formula, space group, case, functional, remark, defect formation energy [eV]
K3Nb2BiO9, P-3m1, "neutral K vacancy (site 1 of 2), 30-atom cell, from the pure elements", MACE-MPA-0+D3(BJ) (machine-learned potential), -, 4.73
Ni6In2N, P4/mmm, "neutral interstitial H (H_i), relative to the pure elements, supercell of 36 atoms", MS-PBEl, doubtful: it includes the strain energy of another functional's geometry, -0.33
SnGe4, C2/m, "neutral Ge vacancy (VGe) (site 3 of 4), supercell of 30 atoms, under tin-rich conditions", DFT-r2SCAN, -, 2.39
ScCoCuIn, F-43m, "neutral Cu vacancy, 32-atom cell, from the pure elements", DFT-PBEsol, -, 0.24